1. Re diffusion along the Σ5 (310)[001] symmetric tilt grain boundary in fcc Rh: RPBE (remark: the same calculation in r2SCAN missed its lab check) migration barrier of the pair of substitutional Re and a vacancy on Rh sites (along [001]) 1.19 eV, migration barrier of the pair of substitutional Re and a vacancy on Rh sites (along [1-30]) 1.25 eV, migration barrier of the Re interstitial or interstitialcy (along [001]) 0.37 eV, migration barrier of the Re interstitial or interstitialcy (along [1-30]) 0.78 eV